Computed values

CdHg₄Se₅ (space group #156) was studied in r2SCAN+rVV10, where its elastic constant (C11) equals 70.5 GPa, its elastic constant (C12) equals 48.1 GPa, its elastic constant (C13) equals 39.6 GPa, its elastic constant (C33) equals 82.4 GPa, its elastic constant (C44) equals 10.5 GPa and its elastic constant (C14) equals 0.1 GPa.
AsInSSe₃ (space group #1) was studied in r2SCAN+rVV10, where its elastic constant (C44) equals 19.8 GPa, its elastic constant (C55) equals 20.1 GPa, its elastic constant (C66) equals 13.9 GPa, its elastic constant (C14) equals 2.2 GPa, its elastic constant (C15) equals -1.7 GPa and its elastic constant (C16) equals 0.6 GPa.
Ca3Mg2Zn2 (space group C2/m) was studied in r2SCAN meta-GGA, where its elastic constant (C46) equals -1.9 GPa.
K4GeO3(NH2)2 (space group P21/c) was studied in r2SCAN meta-GGA, where its elastic constant (C11) equals 41.9 GPa, its elastic constant (C12) equals 21.5 GPa, its elastic constant (C13) equals 19.8 GPa, its elastic constant (C22) equals 37.9 GPa, its elastic constant (C23) equals 14.2 GPa and its elastic constant (C33) equals 50.6 GPa.
Ba₂CrS₃ (space group #62) was studied in r2SCAN+rVV10, where its elastic constant (C11) equals 65.7 GPa, its elastic constant (C12) equals 43.3 GPa, its elastic constant (C13) equals 34.1 GPa, its elastic constant (C22) equals 74.7 GPa, its elastic constant (C23) equals 23.5 GPa and its elastic constant (C33) equals 77.2 GPa.
Ca₂LuO₆Ru (space group #14) was studied in r2SCAN meta-GGA, where its elastic constant (C46) equals 5.5 GPa.
Mn2FeV3(PO4)6 (space group P1) was studied in r2SCAN+U, where its elastic constant (C44) equals 65.0 GPa, its elastic constant (C55) equals 58.0 GPa, its elastic constant (C66) equals 60.0 GPa, its elastic constant (C14) equals 1.6 GPa, its elastic constant (C15) equals -3.0 GPa and its elastic constant (C16) equals 0.7 GPa.
Within r2SCAN meta-GGA, B₂Co₃Er (space group #191) is found to have an elastic constant (C11) of 414 GPa, an elastic constant (C12) of 102 GPa, an elastic constant (C13) of 141 GPa, an elastic constant (C33) of 353 GPa and an elastic constant (C44) of 149 GPa.
Within r2SCAN meta-GGA, CoLa₈Sn₂ (space group #12) is found to have an elastic constant (C11) of 74.9 GPa, an elastic constant (C12) of 33.7 GPa, an elastic constant (C13) of 27.6 GPa, an elastic constant (C22) of 75.0 GPa, an elastic constant (C23) of 25.1 GPa and an elastic constant (C33) of 69.6 GPa.
Within r2SCAN+rVV10, Cd₅SeTe₄ (space group #156) is found to have an elastic constant (C11) of 62.4 GPa, an elastic constant (C12) of 37.4 GPa, an elastic constant (C13) of 31.0 GPa, an elastic constant (C33) of 73.4 GPa, an elastic constant (C44) of 11.1 GPa and an elastic constant (C14) of -0.4 GPa.
Within r2SCAN meta-GGA, AuCdEu (space group #62) is found to have an elastic constant (C44) of 31.3 GPa, an elastic constant (C55) of 18.3 GPa and an elastic constant (C66) of 25.9 GPa.
Within r2SCAN meta-GGA, HfLa₂P₄Zr (space group #10) is found to have an elastic constant (C44) of 88.7 GPa, an elastic constant (C55) of 88.1 GPa, an elastic constant (C66) of 64.8 GPa, an elastic constant (C15) of -29.7 GPa, an elastic constant (C25) of 29.7 GPa and an elastic constant (C35) of 0.2 GPa.
Within r2SCAN meta-GGA, SiSnY₂ (space group #11) is found to have an elastic constant (C11) of 161 GPa, an elastic constant (C12) of 30.2 GPa, an elastic constant (C13) of 41.0 GPa, an elastic constant (C22) of 147 GPa, an elastic constant (C23) of 62.4 GPa and an elastic constant (C33) of 136 GPa.
MgMn3CrO8 (space group Cm) was studied in r2SCAN+U, where its elastic constant (C44) equals 50.1 GPa, its elastic constant (C55) equals 52.8 GPa, its elastic constant (C66) equals 74.3 GPa, its elastic constant (C15) equals -5.2 GPa, its elastic constant (C25) equals 11.9 GPa and its elastic constant (C35) equals -5.4 GPa.
Within r2SCAN meta-GGA, Ga₈Mg₃ (space group #12) is found to have an elastic constant (C44) of 16.8 GPa, an elastic constant (C55) of 15.6 GPa, an elastic constant (C66) of 11.7 GPa, an elastic constant (C15) of 1.9 GPa, an elastic constant (C25) of 4.9 GPa and an elastic constant (C35) of -12.6 GPa.
Ag₅RuY₆ (space group #65) was studied in r2SCAN meta-GGA, where its elastic constant (C11) equals 119 GPa, its elastic constant (C12) equals 53.0 GPa, its elastic constant (C13) equals 58.9 GPa, its elastic constant (C22) equals 120 GPa, its elastic constant (C23) equals 61.3 GPa and its elastic constant (C33) equals 108 GPa.
MnTe₅Zn₄ (space group #8) was studied in r2SCAN+rVV10, where its elastic constant (C46) equals 5.7 GPa.
Ir₂Ti (space group #12) was studied in r2SCAN meta-GGA, where its elastic constant (C46) equals 22.3 GPa.
Within r2SCAN meta-GGA, Rh9Ir2Pt (space group P4/mmm) is found to have an elastic constant (C11) of 468 GPa, an elastic constant (C12) of 213 GPa, an elastic constant (C13) of 212 GPa, an elastic constant (C33) of 466 GPa, an elastic constant (C44) of 195 GPa and an elastic constant (C66) of 201 GPa.
Within r2SCAN meta-GGA, BaCl₂·2H₂O (space group #14) is found to have an elastic constant (C46) of 0.2 GPa.
AsCNb₃ (space group #63) was studied in r2SCAN meta-GGA, where its elastic constant (C11) equals 333 GPa, its elastic constant (C12) equals 149 GPa, its elastic constant (C13) equals 148 GPa, its elastic constant (C22) equals 233 GPa, its elastic constant (C23) equals 173 GPa and its elastic constant (C33) equals 411 GPa.
Within r2SCAN meta-GGA, BaZn₃ (space group #59) is found to have an elastic constant (C44) of 14.6 GPa, an elastic constant (C55) of 12.7 GPa and an elastic constant (C66) of 25.7 GPa.
Ag₃PtY₄ (space group #123) was studied in r2SCAN meta-GGA, where its elastic constant (C11) equals 121 GPa, its elastic constant (C12) equals 63.1 GPa, its elastic constant (C13) equals 64.0 GPa, its elastic constant (C33) equals 112 GPa, its elastic constant (C44) equals 33.5 GPa and its elastic constant (C66) equals 33.5 GPa.
Within r2SCAN+U, Ba₂Cl₂CoO₆Se₂ (space group #58) is found to have an elastic constant (C44) of 19.9 GPa, an elastic constant (C55) of 34.8 GPa and an elastic constant (C66) of 29.2 GPa.